Formula & Method & Remark & Result \\
\hline
bilayer with PtSeS on top of InSe & r²SCAN+rVV10 with HSE06 band edges & this method failed a lab check: barrier for holes & hole barrier from InSe into PtSeS 0.221 eV \\
Mo0.25W0.75Te2 on PtSeTe & r²SCAN+rVV10 with HSE06 band edges & this method failed a lab check: barrier for holes & hole barrier from PtSeTe into Mo$_{0.25}$W$_{0.75}$Te$_{2}$ 0.0600 eV \\
bilayer with MoSi$_{2}$N$_{4}$ on top of MoS$_{2}$ & r²SCAN+rVV10 with HSE06 band edges & this method failed a lab check: barrier for holes & hole barrier from MoS$_{2}$ into MoSi$_{2}$N$_{4}$ -0.262 eV \\
bilayer with Mg(OH)$_{2}$ on top of MoS$_{2}$ & r²SCAN+rVV10 with HSE06 band edges & this method failed a lab check: barrier for holes & hole barrier from MoS$_{2}$ into Mg(OH)$_{2}$ -0.546 eV \\
bilayer with MoSSe on top of PtSeTe & r²SCAN+rVV10 with HSE06 band edges & this method failed a lab check: barrier for holes & hole barrier from PtSeTe into MoSSe 0.711 eV \\
bilayer with PtSeTe on top of WS$_{2}$ & r²SCAN+rVV10 with HSE06 band edges & this method failed a lab check: barrier for holes & hole barrier from WS$_{2}$ into PtSeTe -0.954 eV \\
bilayer with MoSeS on top of MoSe$_{2}$ & r²SCAN+rVV10 with HSE06 band edges & this method failed a lab check: barrier for holes & hole barrier from MoSe$_{2}$ into MoSeS 0.640 eV \\
bilayer with PdS$_{2}$ on top of WS$_{2}$ & r²SCAN+rVV10 with HSE06 band edges & this method failed a lab check: barrier for holes & hole barrier from WS$_{2}$ into PdS$_{2}$ 0.360 eV \\
bilayer with Mg(OH)$_{2}$ on top of Mo$_{0.25}$W$_{0.75}$Se$_{2}$ & r²SCAN+rVV10 with HSE06 band edges & this method failed a lab check: barrier for holes & hole barrier from Mo$_{0.25}$W$_{0.75}$Se$_{2}$ into Mg(OH)$_{2}$ 0.287 eV \\
bilayer with LaOI on top of WTeS & r²SCAN+rVV10 with HSE06 band edges & this method failed a lab check: barrier for holes & hole barrier from WTeS into LaOI 0.968 eV \\
bilayer with PtTeS on top of MoTeS & r²SCAN+rVV10 with HSE06 band edges & this method failed a lab check: barrier for holes & hole barrier from MoTeS into PtTeS 0.172 eV \\
bilayer with SnSe on top of SnS & r²SCAN+rVV10 with HSE06 band edges & this method failed a lab check: barrier for holes & hole barrier from SnS into SnSe -0.414 eV \\
bilayer with WSi$_{2}$N$_{4}$ on top of MoSi$_{2}$N$_{4}$ & r²SCAN+rVV10 with HSE06 band edges & this method failed a lab check: barrier for holes & hole barrier from MoSi$_{2}$N$_{4}$ into WSi$_{2}$N$_{4}$ -0.293 eV \\
bilayer with CdCl$_{2}$ on top of BiITe & r²SCAN+rVV10 with HSE06 band edges & this method failed a lab check: barrier for holes & hole barrier from BiITe into CdCl$_{2}$ 3.15 eV \\
PtTeSe on WTeSe & r²SCAN+rVV10 with HSE06 band edges & this method failed a lab check: barrier for holes & hole barrier from WTeSe into PtTeSe 0.177 eV \\
bilayer with AlOCl on top of WSeTe & r²SCAN+rVV10 with HSE06 band edges & this method failed a lab check: barrier for holes & hole barrier from WSeTe into AlOCl 4.29 eV \\
ZrNBr on PbI2 & r²SCAN+rVV10 with HSE06 band edges & this method failed a lab check: barrier for holes & hole barrier from PbI$_{2}$ into ZrNBr 0.216 eV \\
SrFI on HfSSe & r²SCAN+rVV10 with HSE06 band edges & this method failed a lab check: barrier for holes & hole barrier from HfSSe into SrFI 1.02 eV \\
SnSe2 on phosphorene & r²SCAN+rVV10 with HSE06 band edges & unreliable, as it has next to no gap; this method failed a lab check: barrier for holes & hole barrier from phosphorene into SnSe$_{2}$ 0.977 eV \\
bilayer with HfS$_{3}$ on top of HfSeS & r²SCAN+rVV10 with HSE06 band edges & this method failed a lab check: barrier for holes & hole barrier from HfSeS into HfS$_{3}$ 0.439 eV \\
bilayer with WTe$_{2}$ on top of PtS$_{2}$ & r²SCAN+rVV10 with HSE06 band edges & this method failed a lab check: barrier for holes & hole barrier from PtS$_{2}$ into WTe$_{2}$ -2.02 eV \\
bilayer with SnSe$_{2}$ on top of PdS$_{2}$ & r²SCAN+rVV10 with HSE06 band edges & this method failed a lab check: barrier for holes & hole barrier from PdS$_{2}$ into SnSe$_{2}$ 0.268 eV \\
Mg(OH)2 on PtSSe & r²SCAN+rVV10 with HSE06 band edges & this method failed a lab check: barrier for holes & hole barrier from PtSSe into Mg(OH)$_{2}$ -0.241 eV \\
bilayer with PbI$_{2}$ on top of GeBi$_{2}$Te$_{4}$ & r²SCAN+rVV10 with HSE06 band edges & this method failed a lab check: barrier for holes & hole barrier from GeBi$_{2}$Te$_{4}$ into PbI$_{2}$ 1.45 eV \\
WSSe on ZrSeS & r²SCAN+rVV10 with HSE06 band edges & this method failed a lab check: barrier for holes & hole barrier from ZrSeS into WSSe -0.985 eV \\
MoSSe on MoS2 & r²SCAN+rVV10 with HSE06 band edges & this method failed a lab check: barrier for holes & hole barrier from MoS$_{2}$ into MoSSe -0.617 eV \\
bilayer with Mo$_{0.75}$W$_{0.25}$Se$_{2}$ on top of PtSeS & r²SCAN+rVV10 with HSE06 band edges & this method failed a lab check: barrier for holes & hole barrier from PtSeS into Mo$_{0.75}$W$_{0.25}$Se$_{2}$ -1.09 eV \\
WS2 on ZrNCl & r²SCAN+rVV10 with HSE06 band edges & this method failed a lab check: barrier for holes & hole barrier from ZrNCl into WS$_{2}$ -1.57 eV \\
WS2 on MoSi2N4 & r²SCAN+rVV10 with HSE06 band edges & this method failed a lab check: barrier for holes & hole barrier from MoSi$_{2}$N$_{4}$ into WS$_{2}$ -0.136 eV \\
bilayer with CH on top of MoSTe & r²SCAN+rVV10 with HSE06 band edges & this method failed a lab check: barrier for holes & hole barrier from MoSTe into CH 0.657 eV \\
bilayer with BiOCl on top of WSSe & r²SCAN+rVV10 with HSE06 band edges & this method failed a lab check: barrier for holes & hole barrier from WSSe into BiOCl 2.96 eV \\
bilayer with SrFI on top of CdI$_{2}$ & r²SCAN+rVV10 with HSE06 band edges & this method failed a lab check: barrier for holes & hole barrier from CdI$_{2}$ into SrFI 0.548 eV \\